Calculated properties

Compound  System  Functional  Result
reactant-complex minimum on the gas-phase potential energy surface for WCl5 + SiH3OH → W(OSiH3)Cl4 + HCl  doublet; second reactant: a molecular model of a lone silanol, in its smallest model; surface modeled: silica  ωB97X-D3(BJ)  r(W–Cl) of the scissile bond 2.32 angstrom; Mayer bond order (MBO) of the W–Cl bond cleaved during the reaction 1.04; r(H–O) of the scissile bond 0.97 angstrom; Mayer bond order (MBO) of the H–O bond cleaved during the reaction 0.90; W-O internuclear distance for the bond formed in going from reactants to products 2.19 angstrom; Mayer bond order of the new W–O bond made by the reaction 0.38
reactant complex of the gas-phase protolysis WO2Cl2 + (CH3)2NNH2 → WO2(CH3N(CH3)NH)Cl + HCl  2S+1 = 1  ωB97X-D3(BJ)  r(W–Cl) of the scissile bond 2.35 angstrom; Mayer bond order (MBO) of the W–Cl bond cleaved during the reaction 0.91; r(H–N) of the scissile bond 1.02 angstrom; Mayer bond order (MBO) of the H–N bond cleaved during the reaction 0.97; W-N internuclear distance for the bond formed in going from reactants to products 2.30 angstrom; Mayer bond order of the new W–N bond made by the reaction 0.51